DFT results

formula & space group & case & functional & remark & result \\
\hline
C & Fd-3m & Li on C's site, charge 0, spin 3/2, about C3v symmetry & PBEsol on HSE06 geometries & such values missed their lab check; not corrected for spin contamination & electron spin dipole-dipole part of the fine-structure parameter D -212 MHz; magnitude of the transverse zero-field splitting from dipolar spin-spin coupling alone 0.00 MHz \\
4H-SiC & P6$_3$mc & Be-Ge pair (Be$_{\mathrm{Si}}$–Ge$_{\mathrm{Si}}$), 4H polytype, charge -2, on the Si site with 4 C at 1.89 to 1.90 Å, atom: C with 2 Si at 1.83 Å, 1 Be at 1.87 Å and 1 Ge at 1.91 Å, 1.9 Å from the defect & HSE06 ΔSCF on r2SCAN geometries & such values missed their lab check & C 1s XPS chemical shift vs. the equivalent site in the defect-free crystal -1.68 eV; ΔE$_B$(C 1s) relative to the perfect-crystal C site average -1.66 eV \\
Mo & Im$\bar{3}$m & ordered alloy with In substituting for 1 of 16 Mo atoms, neutral Mo15In cell of symmetry Pm-3m, in tension along [100], other stresses relaxed & r²SCAN & - & transverse strain ε$_⊥$ orthogonal to [010] and the load under an applied tensile strain of 12.5% -3.7 %; transverse strain ε$_⊥$ orthogonal to [010] and the load under an applied tensile strain of 15% -4.6 % \\
adsorbate-free AlN(11$\bar{2}$0) & - & reaction GaCl3(g) → GaCl2* + Cl* (dissociative adsorption; GaCl2 goes to the Al atom and Cl to the N atom) at two bonded surface atoms (bare Al and bare N), 1.07 nm² cell & r2SCAN+rVV10 & charges from the smooth valence density & q$_{Bader}$(reacting N) at the TS -1.68 e; q$_{Bader}$(reacting Al) at the TS 2.41 e; q$_{Bader}$(reacting Ga) at the TS 0.79 e; q$_{Bader}$(reacting Cl) at the TS -0.33 e \\
amorphous indium-zinc oxide (1:2 In:Zn) & - & Zn atom (bonded to 4 O at 1.96 to 2.05 Å), defect-free, quenched sample 5 & HSE06 on r2SCAN geometries & such values missed their lab check; a learned potential made the glass & ⁶⁷Zn C_Q -17.9 MHz \\
amorphous indium-zinc oxide (1:3 In:Zn) & - & O atom (neighbours In at 2.03 Å (which has 6 O), In at 2.07 Å (5 O), In at 2.10 Å (6 O)), defect-free, quenched sample 7, 1 eV broadening, energy scale calibrated to ZnO's measured peak & r2SCAN with a full core hole & not checked against measurements; a learned potential made the glass & O K-edge XAS peak cross-section (1st of 4 peaks) 0.77 Mb; O K-edge XANES peak height (absolute cross section, 2nd of 4 peaks) 1.00 Mb; maximum cross-section of the 3rd of 4 peaks in the O K-edge absorption spectrum 0.35 Mb; cross section at the 4th of 4 maxima in the O K-edge XANES 0.37 Mb \\
bare Al(111) & - & ordered monolayer of the amine C12H27N (R-NH2 → RNH2*, R = dodecyl), 3.63 molecules per nm², 1 per cell & optB88-vdW on rev-vdW-DF2 geometries & not checked against measurements; a thicker slab binds a little more weakly & reaction energy per molecule relative to the uncoated surface and gas-phase molecules (negative = favorable) -2.06 eV \\
bilayer of a-Al$_2$O$_3$ on top of a-SiO$_2$ & - & Al atom (bonded to 4 O at 1.71 to 1.86 Å; 2.8 Å from the defect's centre; 0.7 Å into the amorphous Al2O3 from the interface) at an O vacancy (charge +2; 0.5 Å into the amorphous Al2O3 from the interface) in a stack & r2SCAN ΔSCF on HSE06 geometries & atoms' shifts narrowly missed their lab check; one small model of the interface; includes a wider rearrangement of the stack; the frozen core made Al's shifts 12% off in test molecules & Al 2p chemical shift from the average binding energy in the bulk-like region of the amorphous Al$_2$O$_3$ in the absence of the defect 1.28 eV \\
wurtzite GaN & P6$_3$mc & Li-Mn pair (Li$_{\mathrm{Ga}}$–Mn$_{\mathrm{Ga}}$), charge 0, Cs symmetry, local vibrational mode: the 4th highest of 7, in a phonon gap & r²SCAN & - & mode kinetic energy fraction on the defect Li 0.30; kinetic energy distribution (KED) fraction for the more strongly contributing of 2 N atoms located 1.99 Å from the defect Li 0.18; KE(N)/KE(mode) for N at 1.99 Å from defect Li (lower ratio of 2 such atoms) 0.17; kinetic energy distribution (KED) fraction for one gallium atom in the vicinity of the defect 0.06; angle between the c axis and the displacement of the defect Li atom 87 deg \\
reaction of Al(CH$_3$)$_2$F with HF to form Al(CH$_3$)F$_2$ and CH$_4$ in the gas phase & - & - & ωB97X-D3(BJ) & - & d(Al-C) for the reacting bond of reactant 1 1.94 angstrom; Mayer bond order of the first reactant's reacting aluminum–carbon bond 1.09; Hirshfeld partial charge on the Al atom of the first reactant 0.65 e; separation between the H and F atoms of the second reactant's reacting bond 0.93 angstrom; second-reactant Mayer bond order for the H–F bond that undergoes reaction 0.97 \\
CHCHCCHCHCHCCO adsorbed on the Rh(100) surface & - & - & rev-vdW-DF2 & - & minimum adsorbate–surface C–Rh distance 2.00 angstrom; largest C-C bond length inside the adsorbate 1.47 angstrom; intra-adsorbate C–O bond length 1.23 angstrom \\
tetragonal ordered Ga$_{0.5}$Al$_{0.5}$Sb & P$\bar{4}$m2 & interstitial F atom (F$_{\mathrm{i}}$), an ordered alloy & HSE & a charge may not be stable; a lower state may be missing; a further charge may be stable; this method missed its lab check & highest stable charge state 1 e; minimum stable charge state -1 e \\